First-principles data

1. amorphous InGaZnO4 of low density (5.24 g/cm³), H atom (neighbours Ga at 1.58 Å (which has 3 O); nearest O at 2.70 and 2.77 Å; H at 2.23 Å) at an O vacancy holding two H (charge 0; as two H on metals; the missing O was bonded to 2 In and 1 Ga; nearest metals Ga at 1.8 Å, In at 2.3 Å, In at 2.4 Å, Ga at 3.2 Å and Ga at 3.4 Å): LAK on r²SCAN geometries (remark: such values missed their lab check, which had only other elements; a learned potential made the glass) ²H quadrupole coupling C_Q (eQV_zz/h) 0.080 MHz, η (EFG) 0.04